Calculated properties

| Formula | Symmetry | Theory | Result |
|---|---|---|---|
| monoclinic KFe(SO5)(SO4) | P21/m | r²SCAN+U | hole mass (along b) 3.2 m_e |
| monoclinic Rb3(AsF6)Cl2 | C2/m | r2SCAN | hole mass (along b) 3.9 m_e; hole mass (along c) 4.8 m_e |
| rhombohedral Sr7Zr(BO3)6 | R-3 | r2SCAN | hole mass (in the ab plane) 12 m_e; hole mass (along c) 5.8 m_e |
| La3BiO7 | Cmcm | r2SCAN | hole mass (along b) 1.3 m_e; hole mass (along a) 2.3 m_e; hole mass (along c) 6.9 m_e |
| monoclinic Li3AgNp2S6 | C2/m | r2SCAN | hole mass (along b) 0.38 m_e; hole mass (along c) 1.2 m_e |
| triclinic C16H12FIO2S | P-1 | r²SCAN+rVV10 | hole mass (at 15° from a) 1.7 m_e; hole mass (at 20° from [10−1]) 2.8 m_e |
| trigonal BiScMoO6 | P-31c | r2SCAN | hole mass (in the ab plane) 0.51 m_e; hole mass (along c) 0.65 m_e |
| monoclinic (C2H5N4)(NO3) | Cc | r²SCAN+rVV10 | hole mass (at 8° from a) 7.5 m_e; hole mass (along b) 28 m_e; hole mass (at 8° from the normal to the ab plane) 40 m_e |
| rhombohedral NaCa3SbO6 | R-3c | r2SCAN | hole mass (in the ab plane) 3.0 m_e; hole mass (along c) 4.7 m_e |
| monoclinic CdVBr4 | C2/m | r²SCAN+U+rVV10 | hole mass (along b) 7.1 m_e; hole mass (at 16° from the normal to the ab plane) 18 m_e |
| NbOF3 | P-421m | r²SCAN+rVV10 | hole mass (along c) 1.1 m_e |
| rhombohedral Li4NCl | R-3m | r2SCAN | hole mass (in the ab plane) 0.98 m_e |
| rhombohedral RbIn2AcBr6 | R3 | r²SCAN+rVV10 | hole mass (in the ab plane) 2.3 m_e |
| monoclinic Sr2LaInTe4 | P2/m | r²SCAN+rVV10 | hole mass (at 10° from the normal to the ab plane) 0.30 m_e; hole mass (along b) 0.51 m_e; hole mass (at 10° from a) 1.3 m_e |
| triclinic Ca[B(OH)4]2 | P-1 | r²SCAN+rVV10 | hole mass (at 7° from [10−1]) 5.9 m_e; hole mass (at 15° from [101]) 16 m_e |
| Ag6Br5F | P3m1 | r²SCAN+rVV10 | hole mass (in the ab plane) 1.2 m_e |
| double perovskite Sr2ScReO6 | - | r2SCAN | hole mass (at 3° from a) 2.9 m_e; hole mass (along b) 4.4 m_e; hole mass (at 3° from the normal to the ab plane) 39 m_e |
| monoclinic PON9 | P21/c | r²SCAN+rVV10 | hole mass (at 4° from the normal to the bc plane) 7.5 m_e; hole mass (along b) 8.1 m_e; hole mass (at 4° from c) 23 m_e |
| orthorhombic Ba6Mg7H26 | Immm | r2SCAN | hole mass (along a) 0.92 m_e; hole mass (along c) 3.6 m_e; hole mass (along b) 6.7 m_e |
| monoclinic CdGa2Cl8 | C2/m | r²SCAN+rVV10 | hole mass (along b) 2.3 m_e; hole mass (at 12° from [101]) 9.8 m_e; hole mass (at 27° from [10−1]) 11 m_e |
| monoclinic CsCrV2O7 | P2/c | r²SCAN+U | hole mass (along c) 8.2 m_e; hole mass (along b) 9.7 m_e |
| monoclinic BaCuSi2P3 | P21/m | r2SCAN | hole mass (at 28° from c) 0.40 m_e; hole mass (along b) 0.48 m_e; hole mass (at 28° from the normal to the bc plane) 2.4 m_e |
| Rb2CoBr2F2 | C2/m | r²SCAN+U+rVV10 | hole mass (at 2° from c) 4.0 m_e; hole mass (along b) 7.3 m_e |
| monoclinic Ba2Ta2S7 | C2/m | r²SCAN+rVV10 | hole mass (along b) 1.0 m_e; hole mass (at 14° from c) 3.2 m_e; hole mass (at 14° from the normal to the bc plane) 7.5 m_e |